Simulation summary

F at the coincidence interface of Rh(111) with bcc Ta(110), one solute atom per 0.75 nm², matched at 6:5 surface cells, rotated by 19.5°, Ta strained by -0.4% and -2.4% by r2SCAN meta-GGA (remark: not checked against measurements; an idealized interface, with no sites tried inside the Ta) → segregation energy at the preferred site with respect to the substitutional position in bulk Rh (negative = exothermic) -2.45 eV
amorphous In-Ga oxide (In:Ga = 1:2), In atom (bonded to 5 O; 3.24 Å from the defect) at an O vacancy (charge +2; the missing O was bonded to 1 In and 2 Ga; nearest metals Ga at 1.7 Å, Ga at 1.9 Å, In at 2.2 Å, In at 3.2 Å and Ga at 3.5 Å) by LAK on r²SCAN geometries (remark: such values missed their lab check, which had only other elements; a learned potential made the glass) → ¹¹⁵In NMR quadrupolar coupling parameter C_Q 281 MHz
bare Mo(110), reaction Hf(NMe2)4 → C8H23HfN4* + H* (by C-H scission; Hf(NMe2)4 = tetrakis(dimethylamido)hafnium) at a full inhibitor layer of 3-hexyne (bound by hexyne → C6H9* + ½ H2; 3.3 per nm²), 1.54 nm² cell, gas at 10 Pa by transition-state theory on rev-vdW-DF2//r²SCAN+rVV10 (remark: not checked against measurements; a product has no bond to the surface, and might desorb; assumes that the H is carried off; with estimated vibrations) → lg(r<sub>net</sub> / s⁻¹) per site, competing pathways excluded, T = 150 °C -26.0, lg(r<sub>net</sub> / s⁻¹) per site, competing pathways excluded, T = 250 °C -22.3, lg(r<sub>net</sub> / s⁻¹) per site, competing pathways excluded, T = 350 °C -19.6
bixbyite In<sub>2</sub>O<sub>3</sub> in Ia-3, substitutional Os on the In site (Os<sub>In</sub>), energetically preferred configuration in each charge state by r2SCAN meta-GGA (remark: not checked against measurements) → double donor level (1+/2+) above E<sub>v</sub> 1.57 eV, pressure dependence of the (+2/+1) level above E<sub>V</sub>, d(E<sub>T</sub> − E<sub>V</sub>)/dP -11 meV/GPa, rate of change with pressure of E<sub>C</sub> − E<sub>T</sub> for the (+2/+1) level 45 meV/GPa
Si, substitutional Ir impurity (Ir<sub>Si</sub>), charge 0, spin 1/2, about C3v symmetry, nucleus: Si with 4 Si at 2.35 to 2.36 Å, 7.62 Å from the atom with the most spin, mean of 3 alike by DD-PBE0 on HSE06 geometries → local spin population from Voronoi analysis 0.009 electrons
bare Co(0001), C atom (in C6H6N; bonded to H and 2 C, and to Co of the surface; one of 2 alike) of the adsorbed product of the step aniline → NHPh* + H* (aniline dissociates at a bond to H), coverage 1.19 per nm² by r²SCAN ΔSCF on r²SCAN+rVV10 geometries (remark: its lab check passed, but had no case like this; the product may have lower forms) → C 1s binding energy (referenced to the Fermi level, calibrated to one measured line) 284.30 eV
Al3Sc in Pm-3m, Rh on Al's site by r2SCAN meta-GGA (remark: not checked against measurements) → solution energy of Rh relative to bulk Rh and bulk Al -1.37 eV
Si–N bond-breaking reaction between OH⁻ and a cluster mimicking silicon nitride (Si(NH<sub>2</sub>)<sub>2</sub>F-NHSiH<sub>3</sub>) under aqueous conditions, no further explicit waters, etchant at 1 mol/L, associative path by ωB97M-V/SMD//B3LYP-D4 (remark: this method missed its lab check; with so few waters the separated reactants lie too high, so the etchant seems too reactive) → reactant complex (RC) electronic energy relative to infinitely separated reactants -26.2 kJ mol⁻¹, electronic energy of transition state 1 (silicon–oxygen bond formation) referenced to the infinitely separated reactants 0.0 kJ mol⁻¹, ΔE<sub>elec</sub> of the intermediate (adduct) vs. separated reactants -91.4 kJ mol⁻¹, electronic energy of TS2 (Si-N bond cleavage and H transfer) relative to the separated reactants -5.6 kJ mol⁻¹, electronic energy of the post-reactive complex measured from the reactants at infinite separation -90.9 kJ mol⁻¹
Hf-Cd compound HfCd in P4/nmm, r2SCAN-relaxed structure by DFT (PBEsol) → average Fermi velocity 6.23 ×10⁵ m/s
antipolar Pbca phase of Hf<sub>0.5</sub>Zr<sub>0.5</sub>O<sub>2</sub> with Gd substituted on 6.25% of the cation sites and 1.56% of the O sites vacant for charge compensation, film constrained in plane to the (111) net of the polar phase, biaxially strained by -1%, own lowest-energy orientation, alloy modeled by one Hf<sub>15</sub>Zr<sub>15</sub>Gd<sub>2</sub>O<sub>63</sub> SQS by DFT-LDA (remark: not checked against measurements) → min(a<sub>pc</sub>, b<sub>pc</sub>, c<sub>pc</sub>) 4.972 Å, intermediate pseudocubic lattice parameter 5.029 Å, long-axis lattice parameter of the pseudocubic cell 5.189 Å
amorphous RuO<sub>2</sub> film on Ru(0001) bearing 3.8 OH/nm² (model of the native oxide on Ru), reaction O-[C3H9Si]* + MoCl5 → O-MoCl4* + [C3H9Si]Cl at a full inhibitor layer of (dimethylamino)trimethylsilane (bound by SiMe3(NMe2) + H* → SiC3H9* + C2H7N; 2.5 per nm²), 10 Pa gas pressure, 1.57 nm² cell by transition-state theory on rev-vdW-DF2//r²SCAN+rVV10 (remark: not checked against measurements; from a constrained structure, not a true saddle; its electronic state is in doubt; one patch of a glass that a learned potential made; other bonds change too; with estimated vibrations) → Arrhenius activation energy of the reaction from the adsorbed state at 400 °C 2.08 eV, decadic logarithm of the rate coefficient in s⁻¹ for reaction out of the adsorbed state at 400 °C -4.5, log10 of the back-reaction rate constant in s⁻¹ at 400 °C -9.4, log10 of the probability of reaction per gas-surface collision at 400 °C -18.0
surface reaction CH<sub>3</sub>CH<sub>2</sub>NHCH<sub>3</sub>_ads → CH<sub>3</sub>NHCH<sub>2</sub>CH<sub>2</sub>_ads + H_ads on single-crystal Ni(111) by rev-vdW-DF2 (remark: this method missed its lab check) → E<sub>a</sub> from the adsorbed reactant 0.73 eV, transition-state energy referenced to the vapour-phase reactant -0.48 eV
polar orthorhombic (Pca21) Hf0.5Zr0.5O2 with Al on 6.25% of the cation sites, Ce on 3.12% of the cation sites and compensating vacancies on 1.56% of the O sites, stress-free, one quasi-random Zr15Hf14Al2CeO63 cell by r²SCAN+rVV10 (remark: not checked against measurements) → a lattice parameter 5.248 Å, unit-cell parameter b 5.033 Å, lattice parameter c 5.050 Å
gaseous AlMeEt, name: ethyl(methyl)aluminium by ωB97M-V//ωB97X-D3(BJ) → r<sub>rms</sub> (ionized orbital, vertical ionization) 1.9 Å
the aqueous conversion of [Cr(C2H7NO)(H2O)5]³⁺ (octahedral, quartet, ligand bound by 1 alcohol O, protonated at amine N) to [Cr(C2H7NO)(H2O)4]³⁺ (octahedral, quartet, ligand bound by 1 alcohol OH and 1 amine N, protonated at coordinated alcohol O), balanced by liquid water; ligand, in any protonation state: ethanolamine by ωB97M-V/SMD//B3LYP-D4 with no outer waters (remark: not checked against measurements) → standard ΔG at 25 °C 1.6 kJ mol⁻¹
α-cristobalite SiO<sub>2</sub>(101) slab terminated by 4.9 single Si–OH groups per nm² of surface, etch step (*O)3Zr(OH) + HF(g) → (*O)3ZrF + H2O(g) (HF replacing OH; Zr in place of the reacting Si atom), 1.63 nm² supercell by r²SCAN+rVV10 → interatomic distance between the newly bonded Zr and F atoms in the product 1.92 Å
MoO(OH)Br<sub>2</sub>_ads → MoOBr<sub>2</sub>_ads + OH_ads on Mo<sub>2</sub>N(001) (β phase, Mo/N surface termination) by harmonic transition-state theory on optB88-vdW//rev-vdW-DF2 (remark: the same calculation in rev-vdW-DF2 missed its lab check on barriers) → log10 k<sub>f</sub>(200 °C) in s⁻¹ 3.0, log10 k<sub>f</sub>(300 °C) in s⁻¹ 4.8, log10 k<sub>f</sub>(400 °C) in s⁻¹ 6.1, log10 of the backward rate constant in site⁻¹ s⁻¹ at 300 °C and unit coverages 11.8
gas-phase reaction GaCl2(NiPr2) → GaHCl2 + iPrN=CMe2 by CCSD(T)//PBE0-D3(BJ) (remark: not checked against measurements) → ΔrH(298 K) 112.5 kJ mol⁻¹
β-Si<sub>3</sub>N<sub>4</sub>(0001) surface without terminating groups, etch step *NH + HBr(g) → Br (on 1 Si) + *NH-H (HBr splitting its H-Br bond; once the site has reacted with 1 HBr), 1.50 nm² supercell by r²SCAN+rVV10 (remark: not checked against measurements; the surface is metastable, as it has a lower form) → ΔE‡ relative to the adsorbed reactants 0.08 eV, E(TS) − E(separated reactants) -0.79 eV, backward activation energy E<sub>a</sub>,b 1.21 eV
bare copper(111), inhibitor layer of bis(dimethylamino)dimethylsilane (bound by SiMe2(NMe2)2 → SiC6H17N2* + ½ H2), 1.48 nm² supercell, coverage of 0.7 molecules/nm² by r²SCAN+rVV10 (remark: this layer may not form) → van der Waals surface coverage 0.35, largest opening diameter 6.8 Å, mean molecular height above the surface, measured to the topmost atom 5.5 Å
Se-doped wurtzite ZnO (4.17% anion substitution), fully relaxed Zn<sub>48</sub>O<sub>46</sub>Se<sub>2</sub> supercell by r2SCAN meta-GGA (remark: not checked against measurements) → κ<sub>⊥</sub> (static, perpendicular to c, fixed strain) 9.16, c-axis static dielectric constant, strain-clamped 10.20
gaseous SiMe3(NEt2)⁺, doublet, cation of: (diethylamino)trimethylsilane by ωB97X-D3(BJ) → largest angle subtended at Si by C and N 106 °
argutite (GeO<sub>2</sub>), interstitial Cl atom (Cl<sub>i</sub>), growth conditions chosen to minimise the dopant's formation energy, Cl chemical potential -1.2 eV referenced to the element by r²SCAN with HSE06 band edges (remark: a lower state may be missing; not checked against measurements) → ΔE<sub>f</sub>(q = +2) with the Fermi energy at the VBM 6.13 eV, ΔE<sub>f</sub>(q = +1) with the Fermi energy at the VBM 7.36 eV, ΔE<sub>f</sub>(q = -1) with the Fermi energy at the VBM 13.77 eV, energy of defect formation with the Fermi level at the gap centre 9.24 eV
a free-standing (101) film of 3 cation layers cut from tetragonal (P42/nmc) HfO2, indexed on a 3.6 × 3.6 × 5.2 Å cell, bare by r²SCAN+rVV10 (remark: not checked against measurements) → mean Bader charge of the cations in cation layer 1, counted inward from the surface and averaged over the two faces 2.67 e, mean Bader charge of the cations in cation layer 2, counted inward from the surface and averaged over the two faces 2.68 e